{"formula": "ZrPdSi", "sg": "#62", "case": "biaxially strained by +4.5% in the (001) plane", "xc": "HSE", "E(ε) − E(0) [meV/atom]": 59.27, "average in-plane stress (σxx + σyy)/2 (tensile > 0) [GPa]": 11.90}
{"formula": "UPt₂Sn", "sg": "#194", "case": "biaxially strained by +2.4% in the (0001) plane, cell otherwise fixed", "xc": "BEEF-vdW", "remark": "doubtful", "E(ε) − E(0) [meV/atom]": 17.51, "average in-plane stress (σxx + σyy)/2 (tensile > 0) [GPa]": 4.867}
{"formula": "CsCl-type CoSi", "sg": "#221", "case": "ε = +1.6% along [001], all other strain components zero", "xc": "SevenNet-l3i5 (machine-learned potential)", "E(ε) − E(0) [meV/atom]": 1.372, "uniaxial stress (tension positive) [GPa]": 2.495}
{"formula": "CdGa₃", "sg": "#65", "case": "uniaxial strain ∥ [010]: +2%", "xc": "BEEF-vdW", "remark": "doubtful", "E(ε) − E(0) [meV/atom]": 1.060}
{"formula": "GaAl4As5", "sg": "I-4m2", "case": "+2% uniaxial strain along [110]", "xc": "PET-OMAD-S (machine-learned potential)", "E(ε) − E(0) [meV/atom]": 1.955, "uniaxial stress (tension positive) [GPa]": 1.387}
{"formula": "Zr4CrN5", "sg": "R-3m", "case": "+2.4% uniaxial strain along [0001]", "xc": "PET-OMat-S (machine-learned potential)", "E(ε) − E(0) [meV/atom]": 5.295, "uniaxial stress (tension positive) [GPa]": 6.351}
{"formula": "Ba5Hf4O13", "sg": "I4/mmm", "case": "-2% uniaxial strain along [001]", "xc": "r²SCAN", "E(ε) − E(0) [meV/atom]": 5.071, "uniaxial stress (tension positive) [GPa]": -5.288}
{"formula": "CuAu-ordered Ga₂PAs", "case": "biaxially strained by -2% in the (001) plane", "xc": "r2SCAN+rVV10", "E(ε) − E(0) [meV/atom]": 8.100, "average in-plane stress (σxx + σyy)/2 (tensile > 0) [GPa]": -2.918}
{"formula": "ZnCdTe₂", "sg": "#115", "case": "uniaxial strain ∥ [110]: -3%", "xc": "PET-OMat-S (machine-learned potential)", "E(ε) − E(0) [meV/atom]": 2.528, "uniaxial stress (tension positive) [GPa]": -0.793}
{"formula": "ZrNbGa", "sg": "#139", "case": "ε = +3% along [110], all other strain components zero", "xc": "PET-OMAD-S (machine-learned potential)", "E(ε) − E(0) [meV/atom]": 11.21, "uniaxial stress (tension positive) [GPa]": 6.268}
{"formula": "chalcopyrite ZnSnAs₂", "case": "biaxially strained by +1.5% in the (001) plane, cell otherwise fixed", "xc": "PET-OMat-S (machine-learned potential)", "E(ε) − E(0) [meV/atom]": 3.940, "average in-plane stress (σxx + σyy)/2 (tensile > 0) [GPa]": 1.543}
{"formula": "MnN", "sg": "#139", "case": "biaxially strained by -2% in the (100) plane", "xc": "PET-OMat-S (machine-learned potential)", "E(ε) − E(0) [meV/atom]": 9.426, "average in-plane stress (σxx + σyy)/2 (tensile > 0) [GPa]": -9.325}
{"formula": "CaMg2Ir", "sg": "Cmcm", "case": "+1% biaxial strain in the (001) plane", "xc": "PET-OMAD-S (machine-learned potential)", "E(ε) − E(0) [meV/atom]": 0.633, "average in-plane stress (σxx + σyy)/2 (tensile > 0) [GPa]": 0.688}
{"formula": "GaAlS₃", "sg": "#36", "case": "biaxially strained by -0.75% in the (010) plane", "xc": "rev-vdW-DF2", "E(ε) − E(0) [meV/atom]": 1.365, "average in-plane stress (σxx + σyy)/2 (tensile > 0) [GPa]": -1.375}
{"formula": "Cd2Hg2STe3", "sg": "P3m1", "case": "+1% biaxial strain in the (0001) plane", "xc": "r²SCAN", "E(ε) − E(0) [meV/atom]": 1.477, "average in-plane stress (σxx + σyy)/2 (tensile > 0) [GPa]": 0.711}
{"formula": "MnFe₃Si₄", "sg": "#146", "case": "biaxially strained by -1.6% in the (0001) plane", "xc": "MACE-MPA-0 (machine-learned potential)", "E(ε) − E(0) [meV/atom]": 6.651, "average in-plane stress (σxx + σyy)/2 (tensile > 0) [GPa]": -6.223}
{"formula": "Au₇Cu₂In₂", "sg": "#71", "case": "biaxially strained by +3% in the (001) plane, cell otherwise fixed", "xc": "PET-OMAD-S (machine-learned potential)", "E(ε) − E(0) [meV/atom]": 23.71, "average in-plane stress (σxx + σyy)/2 (tensile > 0) [GPa]": 6.703}
{"formula": "K₂ZrTaO₆", "sg": "#225", "case": "biaxially strained by +2.25% in the (001) plane", "xc": "SevenNet-l3i5 (machine-learned potential)", "E(ε) − E(0) [meV/atom]": 14.38, "average in-plane stress (σxx + σyy)/2 (tensile > 0) [GPa]": 6.877}
{"formula": "Sn₆Ge₅Si₅", "sg": "#156", "case": "biaxially strained by -1% in the (0001) plane", "xc": "GGA-PBEsol", "E(ε) − E(0) [meV/atom]": 2.600, "average in-plane stress (σxx + σyy)/2 (tensile > 0) [GPa]": -1.496}
{"formula": "URhGa₅", "sg": "#123", "case": "uniaxial strain ∥ [100]: +2.4%", "xc": "MACE-MPA-0 (machine-learned potential)", "E(ε) − E(0) [meV/atom]": 5.431, "uniaxial stress (tension positive) [GPa]": 3.910}
{"formula": "TaMoRu3Co3", "sg": "P-4m2", "case": "+2.25% shear strain between [100] and [001]", "xc": "PET-OMat-S (machine-learned potential)", "E(ε) − E(0) [meV/atom]": 3.428, "τ [GPa]": 3.667}
{"formula": "C₃₁H₁₉N₃", "sg": "#9", "case": "biaxially strained by -1% in the (001) plane", "xc": "PET-OMAD-S+D3(BJ) (machine-learned potential)", "E(ε) − E(0) [meV/atom]": 0.020, "average in-plane stress (σxx + σyy)/2 (tensile > 0) [GPa]": -0.109}
{"formula": "FeSi-type CrGe", "case": "biaxially strained by -3% in the (001) plane, cell otherwise fixed", "xc": "rSCAN", "remark": "doubtful", "E(ε) − E(0) [meV/atom]": 27.25, "average in-plane stress (σxx + σyy)/2 (tensile > 0) [GPa]": -11.26}
{"formula": "ScZrTaO₆", "sg": "#102", "case": "under +0.75% shear between [001] and [110]", "xc": "MACE-MPA-0 (machine-learned potential)", "E(ε) − E(0) [meV/atom]": 0.190, "τ [GPa]": 0.647}
{"formula": "Ag₂Al₂S₃Te", "sg": "#5", "case": "ε = +1.6% along [001], all other strain components zero", "xc": "MS-PBEl", "E(ε) − E(0) [meV/atom]": 1.241, "uniaxial stress (tension positive) [GPa]": 1.112}
{"formula": "Mo₂AlN", "sg": "#194", "case": "biaxially strained by +2% in the (112̄0) plane", "xc": "PET-OMat-S (machine-learned potential)", "E(ε) − E(0) [meV/atom]": 9.645, "average in-plane stress (σxx + σyy)/2 (tensile > 0) [GPa]": 6.093}
{"formula": "Sc3Ni", "sg": "Cmcm", "case": "-3% biaxial strain in the (001) plane", "xc": "MACE-MPA-0 (machine-learned potential)", "E(ε) − E(0) [meV/atom]": 9.169, "average in-plane stress (σxx + σyy)/2 (tensile > 0) [GPa]": -2.367}
{"formula": "BaTiSe3", "sg": "P3m1", "case": "+3% shear strain between [0001] and [11-20]", "xc": "optB88-vdW", "E(ε) − E(0) [meV/atom]": 2.187, "τ [GPa]": 0.846}
{"formula": "Ag12CuAu", "sg": "Cmmm", "case": "+0.5% uniaxial strain along [100]", "xc": "SevenNet-l3i5 (machine-learned potential)", "E(ε) − E(0) [meV/atom]": 0.057, "uniaxial stress (tension positive) [GPa]": 0.208}
{"formula": "In₂Au₄BiSb", "sg": "#38", "case": "uniaxial strain ∥ [010]: -1.6%", "xc": "r²SCAN", "remark": "doubtful", "E(ε) − E(0) [meV/atom]": 0.611}
{"formula": "YNiSb", "sg": "#216", "case": "biaxially strained by +1.6% in the (001) plane", "xc": "SCAN", "E(ε) − E(0) [meV/atom]": 7.203, "average in-plane stress (σxx + σyy)/2 (tensile > 0) [GPa]": 3.571}
{"formula": "Au5Zn", "sg": "P-62m", "case": "-1.5% uniaxial strain along [0001], other dimensions held", "xc": "r²SCAN", "remark": "doubtful", "E(ε) − E(0) [meV/atom]": 2.284}